CuPd$_7$S$_8$ in P-4 by r2SCAN => formation energy per atom -0.42 eV/atom
PbInCl3 in Pnma by r²SCAN+rVV10 => formation energy per atom -1.23 eV/atom
rock-salt hafnium nitride in Fm-3m by r2SCAN => formation energy per atom -1.92 eV/atom; vs observed: formation enthalpy = -88.2 kcal/mol, or -1.91 eV/atom (B1, 298 K)
thulium vanadate (TmVO$_4$) in I4$_1$/amd by r2SCAN => formation energy per atom -3.33 eV/atom
MgAl$_7$Sb$_8$ in F-43m by r2SCAN => formation energy per atom -0.23 eV/atom
Ta$_8$InTe in P4/mmm by r²SCAN+rVV10 => formation energy per atom -0.05 eV/atom
AlZr2Ti2TaN6 in C2/m by r2SCAN => formation energy per atom -1.62 eV/atom
TlIn(BO$_3$)$_2$ in R32 by r2SCAN => formation energy per atom -2.00 eV/atom
InGa$_2$Te$_3$ in C2/m by r²SCAN+rVV10 => formation energy per atom -0.42 eV/atom
silicon carbide (SiC) in P6$_3$/mmc by r2SCAN => formation energy per atom -0.15 eV/atom; vs observed: SiC (phase not stated): formation enthalpy = -65.3 kJ/mol (298 K, marked uncertain)
Mg$_2$ReB$_4$F in R-3m by r2SCAN => formation energy per atom -0.55 eV/atom
CuZr2(AsO4)3 in R-3c by r2SCAN => formation energy per atom -2.04 eV/atom
Ba$_4$Ti$_3$O$_{10}$ in C2/c by r2SCAN => formation energy per atom -3.27 eV/atom
NaCo4Be2As2 in P4/mmm by r2SCAN => formation energy per atom -0.16 eV/atom
NaRh$_2$O$_4$ in Pmmn by r2SCAN => formation energy per atom -1.15 eV/atom
NaZr$_7$Si$_7$Te$_7$ in Fmmm by r2SCAN => formation energy per atom -0.91 eV/atom